Computed values

According to transition-state theory on rev-vdW-DF2//r²SCAN+rVV10, tetrakis(dimethylamido)hafnium adsorbed on a full inhibitor layer of CF3C2H4SH (bound by CF3C2H4SH → C3H4SF3* + ½ H2; 6.1 per nm²), less one molecule per cell, on bare W(110) (1.48 nm² cell, gas at 10 Pa) (remark: not checked against measurements; the reference layer relaxed to a lower form; with estimated vibrations) has a log10(θ) at adsorption-desorption equilibrium for the intact molecule, 250 °C, reactions ignored of -11.4.